Calculations on ScZnGa2 in R-3m with PBEsol yield a Debye temperature derived from elastic moduli of 351.5 K.

With PBEsol, we obtain for W3NbC4 in Amm2, no. 38 a Debye temperature derived from elastic moduli of 629.2 K.